Compound; Symmetry; Case; Method; Remark; Result
the gas-phase ion-pair formation e⁻ + EtSH → CH2SH⁺ + CH3⁻ + e⁻; -; parent molecule: ethanethiol; CCSD(T)//ωB97X-D3(BJ); not checked against measurements; thermochemical threshold E_th(0 K) 10.99 eV
monoclinic Ca5Pd2; C2/c; r2SCAN structure, axes b < c < a; r²SCAN + spin-orbit coupling + Boltzmann transport with a constant mean free path; the same calculation in r2SCAN missed its lab check; ordinary Hall coefficient R_0 in the weak-field limit at 295 K, averaged over directions (negative for electron-like carriers) -3.59 ×10⁻¹⁰ m³/C
BN; F-43m; interstitial Ru, in the lowest form on its migration path; GGA-PBEsol; "a rival form or path lies close; not checked against measurements"; "lowest eigenvalue of the elastic dipole tensor in charge state +1, with the Fermi level at the VBM (positive for lattice expansion) 37.5 eV; intermediate principal value of the elastic dipole tensor (positive = expansive) for charge state +1, Fermi level at the VBM 54.6 eV; highest elastic dipole principal value for the defect with charge +1, Fermi level at the top of the valence band (expansion positive) 77.9 eV"
dissociation of adsorbed NO into adsorbed N and O on Al/Ir-terminated IrAl(110); -; -; harmonic transition-state theory on RPBE//rev-vdW-DF2; -; "lg(k_fwd/s⁻¹) at 200 °C 2.4; lg(k_fwd/s⁻¹) at 300 °C 4.1; lg(k_fwd/s⁻¹) at 400 °C 5.2; log10 of the reverse reaction rate per site in s⁻¹ at unit coverages and 300 °C -4.3"
4H-silicon carbide; P63mc; pair made of the O interstitial and As substituting for Si (O_i–As_Si), 4H polytype, charge +1, on the Si site with 4 C at 1.88 to 1.89 Å and the C site with 4 Si at 1.88 to 1.90 Å, atom: O with 1 C at 1.38 Å and 2 Si at 1.60 to 2.05 Å, part of the defect; r²SCAN ΔSCF; such values missed their lab check; "O 1s XPS chemical shift vs. O on the C site (q = +2) -1.66 eV; initial-state contribution to the O 1s core-level shift relative to substitutional O on the C site in charge state +2 -2.55 eV; final-state screening term in ΔE_B(O 1s) relative to O_C(q = +2) 0.89 eV"
[Ru(C7H3NO4)(H2O)3]⁺ cation in water; -; "octahedral, doublet, ligand bound by 2 carboxyl O and 1 ring N; ligand, in any protonation state: dipicolinate"; ωB97M-V/SMD//B3LYP-D4 with 12 explicit outer waters; -; total IAO charge of the explicit outer hydration shell 0.34 e
OH-terminated amorphous SiO2 (4.1 OH nm⁻²); -; "reaction O-[C5H15N2Si]* + HfCl4 → O-HfCl3* + [C5H15N2Si]Cl at a full inhibitor layer of tris(dimethylamino)(methyl)silane (bound by SiMe(NMe2)3 + H* → SiC5H15N2* + C2H7N; 1.4 per nm²), 1.45 nm² cell"; ωB97M-V//r²SCAN+rVV10; "not checked against measurements; an unconfirmed saddle; one patch of a glass that a learned potential made; other bonds change too; the slab has a lower form"; "saddle-point energy relative to the isolated reactants 0.41 eV; barrier height measured from the adsorbed state 1.36 eV"
monoclinic HfO2(-111) hydroxylated to 2.3 bridged and 2.3 terminal OH groups/nm²; -; F atom (bonded to Hf of the surface) of reacted XeF2 (split into Xe (on Hf) and 2 × F (on Hf)), coverage 0.76 per nm²; PBEsol ΔSCF on r²SCAN+rVV10 geometries; "not checked against measurements; other products may be lower"; F 1s XPS chemical shift referenced to the F atom bonded to Xe in the free XeF2 molecule -2.70 eV
reaction FeF2(CO)2(g) + e⁻ → FeF2(CO)⁻(g) + CO⁺(g) + e⁻; -; -; B2GP-PLYP-D3(BJ)//ωB97X-D3(BJ); not checked against measurements; thermochemical threshold E_th(0 K) 13.20 eV
diamond cubic Si; Fd-3m; In on Si's site next to a vacancy of Si, net spin 1 μB at charge 0 and 2 μB at charge -1; HSE; "it has rearranged away from the named sites; the spin is unsure"; "configuration-coordinate difference ΔQ between the q = 0 and q = -1 equilibrium geometries 0.69 amu^½ Å; ΔR_max between charge states 0 and -1 0.03 Å"
clean GaN(0001) with N adatoms; -; reaction 2 N (adatoms) → N2(g) (desorption of a group V dimer) at two adatoms in neighbouring hollows (bare N and bare N), not counting the cost of moving one adatom there from the 2×2 pattern, 1.05 nm² cell; rev-vdW-DF2//r²SCAN+rVV10; not checked against measurements; net reaction energy to the desorbed, separated products -0.34 eV
clean Si-Co-Si trilayer-terminated CoSi2(111); -; "surface Si atom (bonded to 3 Co and 3 Si, and to F of the adsorbate; level with the adsorbate-free surface's top heavy atom; one of 3 alike) beside reacted WF6 (split into F5W (on Co and Si) and F (on Si)), coverage 0.91 per nm²"; r²SCAN on r²SCAN+rVV10 geometries; other products may be lower; "ground-state q_Bader(Si) 1.15 e; final-state partial charge on Si from Bader analysis, including the charge of the core hole 0.29 e; full span of initial-state Si 2p3/2 XPS shifts within the set of like atoms (highest − lowest) 0.15 eV"
dissociative electron attachment to gas-phase GeH2(OH)2 yielding GeH(OH)2⁻ + H; -; -; ωB97M-V//ωB97X-D3(BJ); not checked against measurements; thermochemical threshold E_th(0 K) 1.51 eV
N-doped 4H-SiC (P6₃mc, 1.56% of Si sites substituted, 7.6×10²⁰ cm⁻³); -; periodic array of neutral dopants, site beside 4 C (quasi-cubic), at the undoped r2SCAN lattice, site symmetry m, no spin-orbit coupling; r²SCAN; "not checked against measurements; another form is close in energy, and other methods may prefer it"; "atom-projected weight of N at the conduction band edge E_C 1.4 %; CBM spin splitting (minority − majority) 0.020 eV"
CH4 adsorbed on fluorinated rutile TiO2(110) with 5.2 terminal and 5.2 bridging F per nm²; -; coverage 0.87 per nm², intact; RPBE-D3//r²SCAN+rVV10; "not checked against measurements; depends on the slab's thickness; the surface is metastable, as it has a lower form"; adsorption energy (negative if bound) -0.15 eV
scandium adatom on freestanding polycrystalline-type graphene with a 21.8° tilt grain boundary of pentagon-heptagon (5-7) dislocations; -; -; HSE06+rVV10 on r²SCAN+rVV10 geometries; not checked against measurements; activation energy for penetration of the sheet from the site where it lands 6.21 eV